- KAgReCl₆ (space group P3̄1c): HSE06 computed electronic band gap 2.87 eV
- FrMn(HSO₄)(SO₄)·2H₂O (space group P1): r2SCAN+U computed electronic band gap 4.46 eV
- C₁₅H₁₀BrNO₂ (space group Cc): HSE06 computed electronic band gap 3.82 eV
- CeUVO₆ (space group P3̄1c): HSE06 computed electronic band gap 2.02 eV
- HgCd2F6 (space group P42/mnm): HSE06 computed electronic band gap 3.77 eV
- bismuth orthoniobate (space group C2/c): HSE06 computed electronic band gap 3.52 eV [experiment: BiNbO4 (phase not stated): band gap = 3.5 eV]
- Cd₃Zn₃(BO₃)₄ (space group R3): HSE06 computed electronic band gap 3.85 eV
- ordered Ba₀.₅Ca₁.₅Ag (space group C2/m): r2SCAN computed electronic band gap 0.00 eV
- TlHgMnCl₅ (space group C2/c): HSE06 computed electronic band gap 3.12 eV
- Rb2ScInTe4 (space group I-42m): HSE06 computed electronic band gap 2.71 eV
- indium(II) sulfide (space group P6̄m2): HSE06 computed electronic band gap 1.66 eV [experiment: InS (orthorhombic, Pnnm): band gap = 1.9 eV]
- Cd₂OSe (space group Pnma): HSE06 computed electronic band gap 0.41 eV
- Sr2AgAl3Ge4 (space group P-4m2): r2SCAN computed electronic band gap 0.00 eV
- Ga₂CrMoO₆ (space group C2/c): HSE06 computed electronic band gap 2.83 eV
- RbK2SeF (space group P4/mmm): HSE06 computed electronic band gap 3.13 eV
- YAgSnTe₃ (space group Cmcm): HSE06 computed electronic band gap 0.67 eV
- Ba₂Pt₆ZnAs (space group C2/m): r2SCAN computed electronic band gap 0.00 eV
- C₁₆H₁₃ClO₂S (space group P1̄): HSE06 computed electronic band gap 3.48 eV
- C₁₄H₈Cl₂ (space group P1̄): HSE06 computed electronic band gap 2.26 eV
- calcium tetrafluoroborate (space group C2/m): HSE06 computed electronic band gap 10.93 eV
- Rb₃U₂PuS₆ (space group C2/m): HSE06 computed electronic band gap 0.51 eV
- MgMnAs₂O₇ (space group P2₁/c): HSE06 computed electronic band gap 3.65 eV
- Ba2Ca2SbAsO (space group I4mm): HSE06 computed electronic band gap 0.98 eV
- Ag2CuP4O12 (space group C2/c): HSE06 computed electronic band gap 3.40 eV